Simulation summary

compound & space group & case & functional & remark & result \\
\hline
Pt2Pd8Bi & C2/m & - & optPBE-vdW & - & density of states within about 0.4 eV of the Fermi energy 1.243 states/eV per atom \\
(10$\bar{1}$0) Ti$_6$Bi$_2$P surface & P$\bar{6}$2m, hexagonal & 6.3-Å-thick slab & PBEsol & - & work function 4.0 eV \\
(1 0 1) La$_3$Cr$_2$N$_6$ surface & I4/mmm, tetragonal & 7.5-Å-thick slab & HSE06 & doubtful & magnetization M 0.3 μB per atom \\
ordered Ga$_{0.4}$Al$_{0.6}$As$_{0.4}$Sb$_{0.6}$ & R3m, rhombohedral & indium substituting for aluminum (In$_\text{Al}$) (next to 3 As and 1 Sb), 1-in-12 replacement & r²SCAN+SOC & - & substitution energy 0.1 eV \\
Ba$_2$RuN$_2$ & I4/mmm, tetragonal & neutral barium self-interstitial (Ba$_\text{i}$), supercell of 25 atoms & HSE06 & - & computed largest E$_g$ near the Fermi energy 0.315 eV; computed HOMO-LUMO energy gap ΔE$_{HL}$ 0.000 eV \\
HfCu$_4$Zn & F$\bar{4}$3m, cubic & - & HSE06 & - & density of states within about 0.4 eV of the Fermi energy 0.204 states/eV per atom \\
Nb$_3$CrAl$_2$C$_2$ & P3m1, trigonal & - & MS2 & - & density of states within about 0.4 eV of the Fermi energy 0.433 states/eV per atom \\
HfPt$_3$S$_3$Se$_5$ & Cm, monoclinic & neutral sulfur vacancy (V$_\text{S}$) (site 3 of 3), vs. pure elements, 24 atoms/cell & PET-OMat-S (machine-learned potential) & doubtful: it includes the strain energy of another functional's geometry & formation energy E$_f$ 1.5 eV \\
Cu2HgGeSe2Te2 & Fmm2 & (110) surface, 11.9 Å film & HSE06 & - & electron affinity χ 4.6 eV \\
Hf2PSe & R3m & - & LDA & - & formation energy per atom -1.3 eV/atom \\
TlF & - & slab model of the (010) surface, ~9 Å thick, outermost Tl replaced by Cs & HSE06 & - & IP 4.9 eV \\
TiPtTe$_4$ & P$\bar{3}$m1, trigonal & neutral tellurium vacancy (V$_\text{Te}$) (next to 3 Pt), supercell of 24 atoms & HSE12s & - & density of states within about 0.4 eV of the Fermi energy 0.367 states/eV per atom \\
WMo3S6Te2 & Pm & neutral Te interstitial, 24-atom cell & GW (G₀W₀@r²SCAN) & doubtful: the cells may differ in a second way, such as a distortion that only some of them made, so their differences needn't come from the stated change & computed largest E$_g$ near the Fermi energy 0.656 eV; computed HOMO-LUMO energy gap ΔE$_{HL}$ 0.656 eV \\
Cd4MnS4Se & I-4 & - & MACE-MPA-0 (machine-learned potential) & - & formation energy per atom -0.6 eV/atom \\
Ag2CuSnS4 & I-4 & neutral Sn-on-Ag antisite (site 1 of 2), 32-atom cell & HSE06 & - & density of states within about 0.4 eV of the Fermi energy 0.289 states/eV per atom \\
Sn$_2$GePb & C2/m, monoclinic & - & PET-OMat-S (machine-learned potential) & - & V/N 35 Å³/atom \\
Ta$_4$Pt$_5$Ge$_5$ & P1, triclinic & bismuth substituting for germanium (Bi$_\text{Ge}$) (9-fold site), 1-in-10 replacement & HSE06 & doubtful: it includes the strain energy of another functional's geometry & substitution energy 2.2 eV \\
LiHg2GaTe4 & I-42m & - & PBEsol+D3(BJ) & - & V/N 31 Å³/atom \\
Zr$_3$Ni$_8$Al & Cm, monoclinic & scandium substituting for zirconium (Sc$_\text{Zr}$) (next to 1 Al, 12 Ni and 3 Zr), 1-in-9 replacement & optPBE-vdW & doubtful: it includes the strain energy of another functional's geometry & substitution energy -0.2 eV \\
Ga$_2$B$_2$P$_3$Sb & P1, triclinic & - & r2SCAN & - & lattice constant a 7.277 angstrom; cell length b 8.301 angstrom; c 9.599 angstrom \\
FeRhCo$_2$ & I$\bar{4}$m2, tetragonal & nickel substituting for rhodium (Ni$_\text{Rh}$), 1-in-8 replacement & r2SCAN & - & density of states within about 0.4 eV of the Fermi energy 0.768 states/eV per atom; spin polarization P close to the Fermi level -60.37 %; net μ$_{spin}$ per cell 60.75 μ_B; largest local magnetic moment (spin contribution) 3.086 μ_B \\
(1 0 1) Rb$_2$TeCl$_2$Br$_4$ surface & I4/m, tetragonal & 6.1-Å-thick slab & SCAN+rVV10 & - & electron affinity χ 3.8 eV \\
NbWTi₂C₄ & R3̄m & V_{Nb}× defect, 32-atom cell, from the pure elements & AM05 & doubtful: it includes the strain energy of another functional's geometry & formation energy E$_f$ 6.9 eV \\
SrLa$_2$ZrO$_6$ & R3, rhombohedral & vanadium substituting for zirconium, 1-in-4 replacement & MS1 & - & net μ$_{spin}$ per cell 0.999 μ_B; largest local magnetic moment (spin contribution) 0.953 μ_B \\